Calculated properties

| Crystal | Space group | Case | Theory | Remark | Result |
|---|---|---|---|---|---|
| bare Co(0001) surface | - | ordered monolayer of the carboxylic acid C12H24O2 (R-COOH → RCOO* + ½ H2, R = undecyl), 1-molecule cell, 4.76 molecules/nm² | r2SCAN+rVV10 on rev-vdW-DF2 geometries | not checked against measurements | reaction energy per molecule (from the uncoated surface and the gas, negative if favourable) -1.96 eV; work function of the uncoated surface 5.12 eV |
| low quartz (SiO₂) | - | pair made of a Ga atom occupying a Si lattice site and interstitial H, charge +1, spin 1/2, about C1 symmetry, nucleus: O with 2 Si at 1.58 to 1.64 Å, 2.56 Å from the atom with the most spin | r2SCAN on HSE06 geometries | HSE06, which gave the structure, may spread the hole too far; in a test radical the isotropic part was over 25% off the all-electron value | isotropic ¹⁷O hyperfine coupling a -6.05 MHz; axial ¹⁷O hyperfine coupling b (A∥ = a + 2b) -12.2 MHz |
| gas-phase dissociation Hf(NMe2)3 → Hf(NMe2)2 + NMe2 | - | - | B2GP-PLYP-D3(BJ)//ωB97X-D3(BJ) | not checked against measurements | bond dissociation energy at 0 K 3.79 eV |
| gas-phase ligand exchange between GaF₃ and AlH₃ to form GaHF₂ and AlH₂F | - | - | r2SCAN-D4//ωB97X-D3(BJ) | not checked against measurements | reaction enthalpy at 298 K -135.9 kJ/mol |
| reaction W((CH3)3CN)2(N(CH3)2)2* → W((CH3)3CN)2(N(CH3)2)* + N(CH3)2* on Si-terminated tetragonal WSi2(112) | - | - | rev-vdW-DF2 | this method missed its lab check | activation barrier from the adsorbed reactant 0.62 eV; energy of the transition state relative to the gas-phase reactant -2.17 eV |
| beta-Si₃N₄ | - | As atom occupying a N lattice site, N site with 3 Si ligands, mean bond length 1.74 Å, net spin moment 0 μB when the charge is 0 and 1 μB when it is -1 | r2SCAN | one charge is never the lowest (negative U); such barriers missed their lab check, and real ones can be far lower | classical capture barrier from the configuration-coordinate curves (hole capture at charge -1) 1.74 eV |
| the reaction 2 Rh(acac)3(g) + 15/2 Al(CH3)2Cl(g) → Rh2Al5(s) + 5/2 AlCl3(g) + 6 CH3CHCH2(g) + 6 C2H4(g) + 3/2 C2H2(g) + 12 CO(g) + 12 H2(g) | - | acac: acetylacetonate | rev-vdW-DF2 | this method missed its lab check, putting depositions too far uphill | electronic reaction energy 23.75 eV; reaction free energy with each gas at 1 bar (200 °C) 0.45 eV; reaction free energy with each gas at 1 bar (300 °C) -3.67 eV; reaction free energy with each gas at 1 bar (400 °C) -7.77 eV |
| h-BN-like Ga₀.₇₅Sc₀.₂₅N with 4.17% In substitution on the cation sublattice, layers constrained to be planar | - | zero external stress, random alloy modelled by one Ga₃₄Sc₁₂In₂N₄₈ SQS | r2SCAN+rVV10 | not checked against measurements | lattice constant a 3.430 Å; lattice constant c 4.592 Å |
| amorphous In-Ga-Zn-O (In:Ga:Zn = 4:2:3) | - | In atom (bonded to 5 O at 2.05 to 2.19 Å), quenched sample no. 5, free of defects | HSE06 on r2SCAN geometries | such values missed their lab check, which had only other elements; a learned potential made the glass | quadrupole coupling C_Q of ¹¹⁵In 198 MHz |
| tetragonal BiLi | P4/mmm | J ∥ [010] on (100), single crystal, Fuchs-Sondheimer-type diffuse surfaces with p = 0 | r2SCAN + a Boltzmann size-effect model | not checked against measurements; its bulk resistivity comes from a calculation that missed its lab check | square-wire resistivity at 295 K (5 nm wide) 16.0 μΩ cm; square-wire resistivity at 295 K (10 nm wide) 12.9 μΩ cm; square-wire resistivity at 295 K (20 nm wide) 11.4 μΩ cm |
| molybdenum atom replacing aluminum at the Σ3 [11̄0](112) symmetric tilt grain boundary in RhAl of CsCl type | - | solute on the roomiest Al site, 0.87 nm² of boundary per solute atom | r2SCAN | not checked against measurements | segregation energy from a substitutional site in bulk RhAl (negative if bound) -0.56 eV |
| zinc-blende Si₀.₅Ge₀.₅ | - | pair made of a Ga atom occupying a Si lattice site and a Si-site vacancy, chemically ordered alloy, total spin moment of 1 μ_B in the 0 charge state and 0 μ_B in the -1 charge state | HISS | the same atoms are lower as another defect; the spin is unsure; may be a broken-symmetry spin state; such values missed their lab check | vertical emission energy if radiative (electron capture at charge 0) 0.66 eV; vertical photoionization energy (electron release from charge -1) 1.09 eV; vertical emission energy if radiative (hole capture at charge -1) 0.27 eV; vertical photoionization energy (hole release from charge 0) 0.69 eV |